Computed values

Task: estimate the r2SCAN result for Sn on Hf's site next to a vacancy of O in monoclinic HfO2 (P21/c) (on the O site with 3 Hf neighbours at a mean 2.08 Å, net spin 0 μB at charge +2 and 1 μB at charge +1, in a metastable form at charge +1) (remark: one charge is never the lowest (negative U); such energies were too low in their lab check).
Answer: vertical emission energy if radiative (electron capture at charge +2) 0.59 eV and vertical photoionization energy (electron release from charge +1) 3.52 eV